First-principles data

- GeO2 glass, reaction Ge-O + HCl → Ge-Cl + H-O of one molecule with one Ge-O bond, for one 1.75 Å Ge–O bond chosen for its low-energy transition state, attacked Ge coordinated by 4 O, leaving O by 2 Ge, Ge–O–Ge angle 128°: transition-state theory on r²SCAN+rVV10 (remark: not checked against measurements; a learned potential made the glass; other bonds change too; the highest of 2 saddles; rough, as the saddle's unstable mode wasn't resolved; a higher saddle may lie on the way; no tunnelling or back reaction) log10 of the prefactor in s⁻¹ (including the zero-point term, 25 °C) 10.0, log10 of the rate constant in s⁻¹ (once the molecule is beside the bond, 400 °C) 7.4, log10 of the rate per bond in s⁻¹ (in equilibrium with the gas at 1 bar, 400 °C) 4.4, log10 of the prefactor in s⁻¹ (including the zero-point term, 400 °C) 10.6, log10 of the rate constant in s⁻¹ (once the molecule is beside the bond, 900 °C) 9.0, log10 of the rate per bond in s⁻¹ (in equilibrium with the gas at 1 bar, 900 °C) 4.7
- pristine Ir(111) slab, band of the bend of CH bonded to two C and Co (mixed with the C-C stretch of CH bonded to two C and Co; the 3rd highest in wavenumber of 6 such; 2 modes per cell) at the reacting site after the step CoCp(CO)2 → Co(C5H5)(CO)* + CO*, slab model with a cell area of 1.0 nm²: r²SCAN+rVV10 (remark: such values missed their lab check in r2SCAN+rVV10; the product may have lower forms) harmonic wavenumber (intensity-weighted mean) 1067 cm-1
- non-crystalline Al2O3 carrying 7.2 OH per nm² of surface, Cl atom (in Cl3Ti; bonded to Ti; one of 3 alike) of the adsorbed product of the step O-H* + TiCl4 → O-TiCl3* + HCl, surface coverage 0.90 nm⁻²: r²SCAN+rVV10 (remark: one small patch, and a learned potential made the glass; the surface is metastable, as it has a lower form; the product may have lower forms) bond length Cl-Ti 2.23 Å, height above the adsorbate-free surface's top heavy atom 0.5 Å
- oxygen interstitial defect in a-Ga-Zn-O, Ga/Zn = 5/1, net charge -1, O-Ga bond distances: 1.88/1.92/2.05 Å: r²SCAN (remark: a learned potential made the glass; a lower form of another sort isn't counted) Bader charge of that O -1.15 e
- 4H-silicon carbide, (Ga_Si + O_i) complex, 4H, q = 0, Cs symmetry: RPBE at r²SCAN's lattice bond length O-C (at the defect) 1.367 Å
- amorphous SiO2 with 4.1 OH per nm², reaction O-H* + (O)2SiH(NMe2)* → (O)3SiH* + HNMe2 (later ligand exchange; following O-H* + SiH(NMe2)3 → O-SiH(NMe2)2* + HNMe2 and then O-H* + O-SiH(NMe2)2* → (O)2SiH(NMe2)* + HNMe2; the grafted Si is bonded to two O of the surface), 1.45 nm² cell: ωB97M-V//r²SCAN+rVV10 with a CCSD(T) cluster correction (remark: r2SCAN+rVV10 missed its lab check on barriers; may be largely strain; one patch of a glass that a learned potential made; the path ends above the lowest product, and the step's own rise may be far lower) overall barrier (largest rise from any state to a later one, desorption included) 1.74 eV
- zircon-type hafnium silicate, Sb hopping between interstitial positions, path: the lowest for long-range travel along one line, charge -1: r²SCAN (remark: not checked against measurements) migration barrier 0.60 eV
- amorphous InGaO_x (In/Ga = 3/1), O atom (bonded to 3 In and 1 Ga; 3.18 Å from the defect) at an O vacancy (charge +2; the missing O was bonded to 2 In and 1 Ga; nearest metals In at 2.3 Å, Ga at 2.3 Å, In at 2.4 Å, Ga at 3.2 Å and In at 3.4 Å): LAK on r²SCAN geometries (remark: such values missed their lab check; a learned potential made the glass; includes a lasting rearrangement of the glass) quadrupole coupling C_Q of ¹⁷O 1.79 MHz
- ordered GeSe0.75S0.25 (space group P-1), Ru_Ge defect, ordered alloy, Wyckoff position 2i with 1 S and 2 Se neighbors at an average distance of 2.53 Å: r²SCAN+rVV10 Bader charge of the Ru atom (defect charge 0) 0.32 e, Bader charge of the Ru atom (defect charge -1) 0.21 e
- bixbyite In2O3 (space group Ia-3), Ru on In's site, charge +1, spin 1, on the In site with 6 O at a mean 2.18 Å, about Ci symmetry, nucleus: In with 6 O at 2.13 to 2.25 Å, 3.35 Å from the atom with the most spin, mean of 2 alike: HSE (remark: the isotropic part lacks core polarization) principal ¹¹⁵In hyperfine value (smallest in size) -3.64 MHz, principal ¹¹⁵In hyperfine value (middle in size) -5.08 MHz, principal ¹¹⁵In hyperfine value (largest in size) -5.38 MHz
- monoclinic gallium(III) oxide, (Zr_Ga + O_i) complex, charge 0, spin 1/2, on the Ga site with 6 O at a mean 2.00 Å, about C1 symmetry, nucleus: O with 1 Ga at 2.00 Å, 2 O at 2.05 to 2.19 Å and 1 Zr at 2.08 Å, part of the defect and with the most spin: PBEsol on HSE06 geometries (remark: this charge is never the stable one) isotropic ¹⁷O hyperfine coupling a -21.9 MHz, axial ¹⁷O hyperfine coupling b (A∥ = a + 2b) -88.6 MHz, quadrupole coupling eQVzz/h of ¹⁷O -6.37 MHz, net spin on the atom (in its Voronoi cell) 0.533 electrons
- rock-salt CaO supercell with 1 of its 16 Ca atoms replaced by Be, stress-free R3m crystal, a ≤ b ≤ c along the pseudocubic cell edges: GGA-PBEsol (remark: not checked against measurements) lattice constant a 4.749 Å, lattice constant b 4.749 Å, lattice constant c 4.749 Å, volume per formula unit 26.77 Å³, largest deviation of a cell angle from 90° 0.6 degrees
- baddeleyite-type hafnia, (C_O + Zr_Hf) complex, charge +1, spin 1/2, on the O site with 3 Hf at a mean 2.08 Å, about C1 symmetry, nucleus: O with 3 Hf at 2.04 to 2.10 Å, 2.75 Å from the atom with the most spin: PBEsol on HSE06 geometries isotropic ¹⁷O hyperfine coupling a -9.47 MHz, axial ¹⁷O hyperfine coupling b (A∥ = a + 2b) -4.89 MHz, quadrupole coupling eQVzz/h of ¹⁷O -0.67 MHz, net spin on the atom (in its Voronoi cell) 0.033 electrons
- amorphous InGaO_x (In/Ga = 1/5), H atom (neighbours Ga at 1.74 Å (which has 4 O), In at 1.99 Å (5 O); nearest O at 2.48 and 2.48 Å) at an O vacancy holding two H (charge 0; as two H on metals; the missing O was bonded to 1 In and 2 Ga; nearest metals Ga at 2.0 Å, In at 2.0 Å, Ga at 2.4 Å, Ga at 3.0 Å and Ga at 3.2 Å): r²SCAN (remark: such values missed their lab check, which had only other elements; a learned potential made the glass) quadrupole coupling C_Q of ²H 0.039 MHz, field-gradient asymmetry η 0.84
- pristine (100) facet of Cu, ordered monolayer of the alcohol C12H26O (R-OH → RO* + ½ H2, R = dodecyl), 5.26 × 10¹⁴ molecules/cm², 2 per cell: r²SCAN+rVV10 on rev-vdW-DF2 geometries (remark: not checked against measurements) reaction energy per molecule (from the uncoated surface and the gas, negative if favourable) -1.60 eV, work function of the uncoated surface 4.66 eV
- hydroxyl-covered (0001) face of hexagonal La2O3 with an areal density of 10.0 OH nm⁻², reaction OH* + HCOOH → O2CH* + H2O (surface group's replacement), 1.20 nm² simulation cell: r²SCAN+rVV10 (remark: not checked against measurements; no saddle was found; the product isn't quite the equation's) activation barrier (from the start of the path) 0.00 eV, overall barrier (largest rise from any state to a later one, desorption included) 0.41 eV